Simulation summary

With r2SCAN+rVV10, we obtain for CF3(ads) on clean Rh(111) (molecularly adsorbed at 1.01 per nm²) a shortest C-Rh bond length between adsorbate and surface of 2.01 angstrom and a largest Δd(C-F) on adsorption of 0.044 angstrom.